Simulation summary

| Formula | Symmetry | Theory | Remark | net spin moment [μB/atom] |
|---|---|---|---|---|
| rhombohedral Sc₆Ni₁₅Si₇ | R-3m | r2SCAN | the magnetic order is undecided | 0.03 |